- baddeleyite-type hafnium oxide, nitrogen–hydrogen complex (N_i–H_i), net spin 1 μB at charge +3 and 0 μB at charge +2, in a metastable form at charge +2: DD-r2SCAN (remark: the pair isn't bound at some charges; such values missed their lab check) vertical emission energy for recombination of a conduction band electron with the defect in charge state +3 2.18 eV, vertical photoionization energy for electron emission from charge state +2 6.20 eV